Computed values

tetragonal Pt2 Si2 Y1 (space group P4/nmm, no. 129) | DFT (r2SCAN) | total magnetic moment per atom: 0.0 μ_B/atom
monoclinic Hf1 I1 N1 (space group P2_1/m, no. 11), orbitals: Hf I N | r²SCAN+D4 | monolayer CBM N(p) fraction: 5 %
LiBC (space group P63/mmc) | r²SCAN+rVV10 | theoretical Kane parameter Ep for the transition across the lowest direct bandgap: 7.79 eV
LiNbO3-type ZnTiO3 (space group R3c) | r²SCAN+rVV10 | ΔHf: -2.7 eV atom⁻¹; vs measured: ZnTiO3 (R-3): formation enthalpy -2.681 eV/atom (298 K)
orthorhombic Br1 H1 I1 Rb1 (space group Ima2, no. 46) | r²SCAN+rVV10 | total magnetic moment per atom: 0.0 μ_B/atom
PbCN2 (space group Pnma) | r²SCAN, of the electrons alone, at long wavelengths | birefringence magnitude: 0.662 | refractive index (RI): 2.400
TlGaSn2Se6 (space group P1) | r²SCAN with spin-orbit coupling | r2SCAN VBM valley splitting: 0.000 meV
rhombohedral Al1 B1 O3 (space group R-3c, no. 167) | DFT (r2SCAN) | theoretical Kane parameter Ep for the transition across the lowest direct bandgap: 4.50 eV
tetragonal Bi2 Li1 (space group P4/mmm, no. 123) | DFT (r2SCAN) | energy width ΔE of the transparent range above the lowest plasmon resonance: 0.38 eV | energy width of the hyperbolic regime: 0.00 eV | CIE 1976 a,b chroma: 1 | color coordinate L*: 98 | a* (redness/greenness): 0.00 | color coordinate b*: 1
orthorhombic Be4 Se5 Zn1 (space group Imm2, no. 44) | DFT (r2SCAN) | theoretical bandgap: 2.9 eV
Ho6WO12 (space group R-3) | hybrid DFT (HSE06) (remark: 4f levels left out) | theoretical smallest direct gap: 4.51 eV
cubic Br6 Hf1 Tl2 (space group Fm-3m, no. 225) | r²SCAN+rVV10, averaged at 300 K | mean hole effective mass mh*: 1.29 mₑ
RbSeO2F (space group P31) | DD-RSH-CAM with spin-orbit coupling | theoretical bandgap: 6.8 eV
FeMo2S4 (space group C2/c) | r²SCAN, averaged at 300 K | mean hole effective mass mh*: 1.58 mₑ
orthorhombic Al1 In1 P2 (space group Pna2_1, no. 33) | DFT (r2SCAN) | V/N: 23 Å³ per atom
tetragonal F4 Ge1 Pb1 (space group P4/nmm, no. 129) | r²SCAN+rVV10 | mass density: 6.84 g cm⁻³ | energy relative to competing phases: 69 meV atom⁻¹ | atomisation energy per atom: 4.19 eV atom⁻¹